HSE06 gives orthorhombic HoSI in Pmmn (remark: 4f levels left out) a calculated lowest direct bandgap of 3.47 eV, a calculated fundamental gap including spin–orbit effects of 3.28 eV and a calculated min. direct gap (incl. SOC) of 3.28 eV.